Calculated properties

When BiIrS [P213] is calculated with r2SCAN, the maximum longitudinal piezoelectric stress coefficient is 0.05 C/m², the longitudinal d_max is 0.4 pC/N, the largest shear piezoelectric strain coefficient is 0.6 pC/N, the magnitude of the hydrostatic piezoelectric coefficient dh is 0.0 pC/N, the longitudinal g_max is 1.6 mV m/N and the largest squared thickness coupling factor is 0.0 %.
When LaO6SbSn [P312] is calculated with r2SCAN, the maximum longitudinal piezoelectric stress coefficient is 0.12 C/m², the longitudinal d_max is 0.9 pC/N, the largest shear piezoelectric strain coefficient is 1.8 pC/N, the magnitude of the hydrostatic piezoelectric coefficient dh is 0.0 pC/N, the longitudinal g_max is 7.4 mV m/N and the largest squared thickness coupling factor is 0.0 %.
When Ba2BiCa2OP [I4mm] is calculated with r2SCAN+rVV10 and r2SCAN, the maximum longitudinal piezoelectric stress coefficient is 0.42 C/m², the longitudinal d_max is 7.6 pC/N, the largest shear piezoelectric strain coefficient is 8.4 pC/N, the magnitude of the hydrostatic piezoelectric coefficient dh is 0.5 pC/N, the longitudinal g_max is 42.3 mV m/N and the largest squared thickness coupling factor is 1.3 %.
When CoSnO3 (cobalt tin oxide) [R3c] is calculated with r2SCAN+U and PBEsol+U, the maximum longitudinal piezoelectric stress coefficient is 0.45 C/m², the longitudinal d_max is 1.4 pC/N, the largest shear piezoelectric strain coefficient is 1.5 pC/N, the magnitude of the hydrostatic piezoelectric coefficient dh is 2.0 pC/N, the longitudinal g_max is 10.3 mV m/N and the largest squared thickness coupling factor is 0.5 %.
When AgGaSnSe4 [I-4] is calculated with r2SCAN+rVV10 and r2SCAN, the maximum longitudinal piezoelectric stress coefficient is 0.19 C/m², the longitudinal d_max is 3.9 pC/N, the largest shear piezoelectric strain coefficient is 7.0 pC/N, the magnitude of the hydrostatic piezoelectric coefficient dh is 0.0 pC/N, the longitudinal g_max is 41.8 mV m/N and the largest squared thickness coupling factor is 0.6 %.
When VO2 (vanadium oxide) [P1] is calculated with r2SCAN+U and HSE06, the maximum longitudinal piezoelectric stress coefficient is 1.72 C/m², the longitudinal d_max is 8.4 pC/N, the largest shear piezoelectric strain coefficient is 13.2 pC/N, the magnitude of the hydrostatic piezoelectric coefficient dh is 6.7 pC/N, the longitudinal g_max is 27.8 mV m/N and the largest squared thickness coupling factor is 3.8 %.
When the Ti-Rh-Bi compound TiRhBi [F-43m] is calculated with r2SCAN, the maximum longitudinal piezoelectric stress coefficient is 1.41 C/m², the longitudinal d_max is 15.9 pC/N, the largest shear piezoelectric strain coefficient is 27.5 pC/N, the magnitude of the hydrostatic piezoelectric coefficient dh is 0.0 pC/N, the longitudinal g_max is 54.7 mV m/N and the largest squared thickness coupling factor is 3.8 %.
We ran r2SCAN on LaO2SSc [P4mm] and found that its maximum longitudinal piezoelectric stress coefficient is 0.77 C/m², its longitudinal d_max is 9.2 pC/N, its largest shear piezoelectric strain coefficient is 9.9 pC/N, its magnitude of the hydrostatic piezoelectric coefficient dh is 5.1 pC/N, its longitudinal g_max is 91.9 mV m/N and its largest squared thickness coupling factor is 5.2 %.
We ran r2SCAN on Sr4Mg3F14 (strontium magnesium fluoride) [P-62m] and found that its maximum longitudinal piezoelectric stress coefficient is 0.65 C/m², its longitudinal d_max is 9.3 pC/N, its largest shear piezoelectric strain coefficient is 18.5 pC/N, its magnitude of the hydrostatic piezoelectric coefficient dh is 0.0 pC/N, its longitudinal g_max is 82.1 mV m/N and its largest squared thickness coupling factor is 3.4 %.
We ran r2SCAN on LaAlWO6 [P312] and found that its maximum longitudinal piezoelectric stress coefficient is 0.07 C/m², its longitudinal d_max is 3.5 pC/N, its largest shear piezoelectric strain coefficient is 20.8 pC/N, its magnitude of the hydrostatic piezoelectric coefficient dh is 0.0 pC/N, its longitudinal g_max is 15.2 mV m/N and its largest squared thickness coupling factor is 0.0 %.
When MgCdSe2 (magnesium cadmium selenide) [Pmc21] is calculated with r2SCAN+rVV10 and r2SCAN, the maximum longitudinal piezoelectric stress coefficient is 0.37 C/m², the longitudinal d_max is 8.7 pC/N, the largest shear piezoelectric strain coefficient is 13.1 pC/N, the magnitude of the hydrostatic piezoelectric coefficient dh is 0.3 pC/N, the longitudinal g_max is 112 mV m/N and the largest squared thickness coupling factor is 2.2 %.
When NiP2Se6 [C2] is calculated with r2SCAN+rVV10 and r2SCAN, the maximum longitudinal piezoelectric stress coefficient is 0.11 C/m², the longitudinal d_max is 2.9 pC/N, the magnitude of the hydrostatic piezoelectric coefficient dh is 0.8 pC/N, the longitudinal g_max is 17.2 mV m/N, the largest squared thickness coupling factor is 0.1 % and the highest thickness-shear piezoelectric coupling K² is 0.3 %.
When half-Heusler CoSnV is calculated with r2SCAN, the maximum longitudinal piezoelectric stress coefficient is 3.22 C/m², the longitudinal d_max is 32.6 pC/N, the largest shear piezoelectric strain coefficient is 56.5 pC/N, the magnitude of the hydrostatic piezoelectric coefficient dh is 0.0 pC/N, the longitudinal g_max is 59.2 mV m/N and the largest squared thickness coupling factor is 10.3 %.
When AsBaGaO [P63mc] is calculated with r2SCAN, the maximum longitudinal piezoelectric stress coefficient is 0.38 C/m², the longitudinal d_max is 4.9 pC/N, the largest shear piezoelectric strain coefficient is 10.7 pC/N, the magnitude of the hydrostatic piezoelectric coefficient dh is 3.4 pC/N, the longitudinal g_max is 43.0 mV m/N and the largest squared thickness coupling factor is 1.4 %.
When Ba2SnS4 (barium tin sulfide) [Ama2] is calculated with r2SCAN+rVV10 and r2SCAN, the maximum longitudinal piezoelectric stress coefficient is 0.37 C/m², the longitudinal d_max is 12.2 pC/N, the largest shear piezoelectric strain coefficient is 25.2 pC/N, the magnitude of the hydrostatic piezoelectric coefficient dh is 1.8 pC/N, the longitudinal g_max is 122 mV m/N and the largest squared thickness coupling factor is 2.6 %.
When AgB3O5 [Pna21] is calculated with r2SCAN, the maximum longitudinal piezoelectric stress coefficient is 0.27 C/m², the longitudinal d_max is 2.0 pC/N, the largest shear piezoelectric strain coefficient is 6.1 pC/N, the magnitude of the hydrostatic piezoelectric coefficient dh is 1.0 pC/N, the longitudinal g_max is 32.1 mV m/N and the largest squared thickness coupling factor is 0.6 %.
We ran r2SCAN on CaZn7O8 [P3m1] and found that its maximum longitudinal piezoelectric stress coefficient is 1.35 C/m², its longitudinal d_max is 16.2 pC/N, its largest shear piezoelectric strain coefficient is 22.0 pC/N, its magnitude of the hydrostatic piezoelectric coefficient dh is 1.2 pC/N, its longitudinal g_max is 143 mV m/N and its largest squared thickness coupling factor is 10.8 %.
When BaGa2O3S [Imm2] is calculated with r2SCAN, the maximum longitudinal piezoelectric stress coefficient is 0.25 C/m², the longitudinal d_max is 3.3 pC/N, the largest shear piezoelectric strain coefficient is 5.1 pC/N, the magnitude of the hydrostatic piezoelectric coefficient dh is 0.9 pC/N, the longitudinal g_max is 45.6 mV m/N and the largest squared thickness coupling factor is 0.7 %.
When TlVO2(SO4)·3H2O [P21] is calculated with r2SCAN, the maximum longitudinal piezoelectric stress coefficient is 0.30 C/m², the longitudinal d_max is 6.8 pC/N, the largest shear piezoelectric strain coefficient is 11.8 pC/N, the magnitude of the hydrostatic piezoelectric coefficient dh is 6.2 pC/N, the longitudinal g_max is 84.4 mV m/N and the largest squared thickness coupling factor is 2.3 %.
When AsCd2Ge2P3 [C2] is calculated with r2SCAN, the maximum longitudinal piezoelectric stress coefficient is 0.07 C/m², the longitudinal d_max is 0.7 pC/N, the largest shear piezoelectric strain coefficient is 2.4 pC/N, the magnitude of the hydrostatic piezoelectric coefficient dh is 0.2 pC/N, the longitudinal g_max is 5.4 mV m/N and the largest squared thickness coupling factor is 0.0 %.
When BaO6PdTe [P312] is calculated with r2SCAN, the maximum longitudinal piezoelectric stress coefficient is 0.34 C/m², the longitudinal d_max is 4.2 pC/N, the largest shear piezoelectric strain coefficient is 9.1 pC/N, the magnitude of the hydrostatic piezoelectric coefficient dh is 0.0 pC/N, the longitudinal g_max is 40.7 mV m/N and the largest squared thickness coupling factor is 0.6 %.
When the Ta-Pt-Al compound TaPtAl [F-43m] is calculated with r2SCAN, the maximum longitudinal piezoelectric stress coefficient is 0.40 C/m², the longitudinal d_max is 1.9 pC/N, the largest shear piezoelectric strain coefficient is 3.3 pC/N, the magnitude of the hydrostatic piezoelectric coefficient dh is 0.0 pC/N, the longitudinal g_max is 8.2 mV m/N and the largest squared thickness coupling factor is 0.2 %.
When KCu2NbS4 [Ama2] is calculated with r2SCAN, the maximum longitudinal piezoelectric stress coefficient is 0.32 C/m² and the magnitude of the hydrostatic piezoelectric coefficient dh is 1.8 pC/N.
We ran r2SCAN and HSE06 on La3Gd5O12 (lanthanum gadolinium oxide) [I212121] and found that its maximum longitudinal piezoelectric stress coefficient is 0.02 C/m², its longitudinal d_max is 0.2 pC/N, its largest shear piezoelectric strain coefficient is 0.4 pC/N, its magnitude of the hydrostatic piezoelectric coefficient dh is 0.0 pC/N, its longitudinal g_max is 1.1 mV m/N and its largest squared thickness coupling factor is 0.0 %.